compound, space group, case, functional, remark, result, measured
Cu4Cd2SiGeS8, Pm, -, DFT (r2SCAN), -, hole mass (harmonic mean over directions) 0.597 m_e; highest zone-centre vibration of the computed cell 502.9 cm⁻¹; energy of mixing from Cu2CdSiS4 and Cu2CdGeS4 in the Pmn21 structure 0.730 meV/atom, -
SnSi3O8, Pmmm, -, DFT-PBEsol, -, static dielectric constant 17, -
SrHfO3, R-3c, -, HSE06+BSE, -, refractive index at 589 nm with excitons 2.069, -
Al5As4Sb, I-4m2, -, DFT-PBEsol, without LO-TO splitting, highest zone-center phonon 374 cm-1, -
SrLuAgSe3, Cmcm, -, DFT (r2SCAN), -, lowest optical phonon at the zone centre (negative if imaginary) 37.63 cm⁻¹, -
Bi2O3, R-3c, -, DFT-PBEsol, -, theoretical band gap 2.0 eV, Bi2O3 (P21/c): band gap 2.9 eV
Cu2In, Cmcm, "+1.5% biaxial strain in (001), no Poisson relaxation", hybrid DFT (HSE06), -, "density of states within about 0.2 eV of the Fermi level 0.230 states/eV per atom; energy relative to the unstrained cell 3.412 meV/atom; mean in-plane stress, positive in tension 2.234 GPa", -
Lu4SnC2P, P-6m2, -, PET-OMat-S (machine-learned potential), -, elastic constant C44 47.03 GPa; Poisson's ratio (Hill average) 0.257; longitudinal speed of sound in a polycrystal 4.071 km/s; transverse speed of sound in a polycrystal 2.327 km/s; elastic Debye temperature 285.4 K, -
CaCu2P, I-4m2, -, DFT (r2SCAN), -, "density of states within about 0.2 eV of the Fermi level 0.465 states/eV per atom; mean Fermi velocity 4.063 10⁵ m/s; shear modulus (Hill average) 24.04 GPa; Young's modulus (Hill average) 65.62 GPa; Drude plasma energy (mean over directions) 3.695 eV; resistivity times mean free path, ρλ (mean over directions) 16.64 10⁻¹⁶ Ω m²", -
Si2GeSn, R3m, +0.8% biaxial strain parallel to (0001), DFT (r2SCAN), -, strain normal to the (0001) plane -0.324 %, -
Ti2VMo9, Immm, -, DFT-PBEsol, -, density of states within about 0.4 eV of the Fermi level 0.679 states/eV per atom; shear modulus (Hill average) 90.07 GPa; Young's modulus (Hill average) 240.7 GPa; highest zone-centre vibration of the computed cell 301.9 cm⁻¹; energy of mixing from VMo3 and TiMo3 in the Fm-3m structure -3.517 meV/atom; Poisson's ratio (Hill average) 0.336, -
RbAlSbH, P3m1, -, DFT (LDA), -, theoretical band gap 1.8 eV, -
ScPtPdIn, F-43m, -3.6% biaxial strain parallel to (111), DFT (r2SCAN), -, lattice constant a 6.463 Å; density 11.39 g/cm³; mean distance to the nearest neighbour 2.747 Å; shortest distance from Pd to its first shell of neighbours 2.742 Å; longest distance from Pd to its first shell of neighbours 2.962 Å; strain normal to the (111) plane 3.701 %, -
Ta4CoSi, I422, uniaxial [110] strain of -0.8%, DFT (r2SCAN), -, volume 16 Å³/atom, -
CaSnSeTe, Pmm2, -, SevenNet-0 (machine-learned potential), -, bulk modulus 28 GPa, -
MgHfIrTl, F-43m, -, DFT-PBEsol, without LO-TO splitting, highest zone-center phonon 276 cm-1, -
Mo2Al, P-3m1, -, HSE03, -, theoretical band gap 0.0 eV, -
LaHfNbO6, P-31c, +1% biaxial strain in the (0001) plane, HSE12+SOC, -, theoretical band gap 5.8 eV, -
Zr2AgAl, P4/mmm, -, DFT (LDA), -, formation energy -0.3 eV/atom, -
CaInPd2, P4/mmm, -, PET-OMAD-S (machine-learned potential), -, volume 18 Å³/atom, -
CaPtGaAl2, I4mm, -, SCAN+rVV10, -, density of states within about 0.2 eV of the Fermi level 0.387 states/eV per atom, -
HfNbC2, R-3m, +3% biaxial strain parallel to (11-20), DFT (r2SCAN), -, electron-phonon coupling constant λ 0.838; electrons' mean free path at 300 K 3.427 nm, -
In2Al2SSe3, Cm, -, HSE06+D3, -, highest zone-centre vibration of the computed cell 388.7 cm⁻¹, -
Fe6Co4NiPd, C2/m, -, HSE12s, doubtful: the cell isn't fully relaxed, density of states within about 0.4 eV of the Fermi level 0.213 states/eV per atom; spin polarisation near the Fermi level 3.09 %; largest spin moment on one atom 3.646 μB, -